With DFT-LDA, we obtain for CrRhGa (P3m1) (remark: doubtful) a calculated band gap of 0.0 eV.

With r²SCAN+rVV10, we obtain for a sheet of ZrSnS2Se2 (+1% biaxial strain in its plane) (remark: doubtful) an ionization energy of 6.5 eV.

Calculations on monoclinic Cu4SiGeTe6 (No. 8) (-0.8% biaxial strain in the (100) plane) with DFT (PBEsol) yield a volume of 26 Å³ per atom.

With HSE06 hybrid DFT, we obtain for monoclinic VTaSe4 (No. 13) (remark: doubtful: the cells may be in different spin or electronic states, so their differences needn't come from the stated change) a density of states within about 0.4 eV of the Fermi level of 0.146 states/eV per atom.